Computed values

compound  symmetry  theory  result
Cs2BaF4 (cesium barium fluoride)  Cmce, no. 64  r²SCAN+rVV10  density 4.37 g/cm³; energy above competing phases 76 meV/atom; cohesive energy 4.45 eV/atom
Na3PdH5 (sodium palladium hydride)  P4/mbm, no. 127  HSE06  computed band gap 3.42 eV
Cs3NaPb8O18 (cesium sodium lead oxide)  R-3m, no. 166  a learned potential, Reuss's bound at 300 K, on a structure that the potential relaxed and DFT didn't  Reuss bulk modulus at 300 K by a learned potential 32.9 GPa
Mg3CrN4 (magnesium chromium nitride)  Pnma, no. 62  r2SCAN  volume 12.1 Å³ per atom
Cr4Ti4N7  P4/mmm  r2SCAN  magnetic moment 0.00 μB per atom
Rb3CuZrS4 (rubidium copper zirconium sulfide)  P2_1, no. 4  r2SCAN  computed least direct gap 2.38 eV
Cs2BiGaBr6 (cesium bismuth gallium bromide)  Fm-3m, no. 225  r2SCAN  formation energy -1.32 eV per atom
Sc(SO4)Cl  C2/c, no. 15  r²SCAN+rVV10  density 2.72 g/cm³; energy above competing phases 7 meV/atom; cohesive energy 5.17 eV/atom